DFT results

elementary step CH2C(O)CHC(CH2)O* + * → CH2C(O)CHC(CH)O* + H* on Rh(211); rev-vdW-DF2 (remark: this method missed its lab check); activation barrier from the adsorbed reactant 0.58 eV
O loss from MoO(acac)* to give Mo(acac)* and O* on Mo(111), acac: acetylacetonate; r²SCAN+rVV10//rev-vdW-DF2 (remark: the same calculation in rev-vdW-DF2 missed its lab check); activation barrier from the adsorbed reactant 1.01 eV
reaction Al(N(CH3)2)Cl* → Al(N(CH3)2)* + Cl* on Al-terminated θ-CuAl2(001); optB88-vdW//rev-vdW-DF2 (remark: the same calculation in rev-vdW-DF2 missed its lab check; the surface itself rearranges); activation barrier from the adsorbed reactant 0.81 eV
OH(ads) → H(ads) + O(ads) on Ru(0001) with 11.8 O atoms per nm² preadsorbed, 1.02 nm² of surface per periodic cell; RPBE//rev-vdW-DF2 (remark: the layer rearranges into a higher form than its reference, and a lower one may exist); activation barrier from the adsorbed reactant 1.42 eV; reverse activation barrier from the separately adsorbed products 0.87 eV; energy of the transition state less that on the clean surface, both relative to the gas 0.91 eV